DFT results

DD-PBE0 on HSE06 geometries run on rutile O2Ti, aluminum atom occupying a titanium lattice site (AlTi), charge +1, spin 1, about Cs symmetry, nucleus: Ti with 6 O at 1.83 to 2.15 Å, 2.15 Å from the atom with the most spin finished: A_iso(⁴⁷Ti) = 2.69 MHz, dipolar hyperfine constant T for ⁴⁷Ti (A∥ = a_iso + 2T) = -0.08 MHz, nuclear quadrupole coupling constant C_Q of ⁴⁷Ti = 20.5 MHz, net unpaired spin inside the atomic Voronoi polyhedron = -0.033 electrons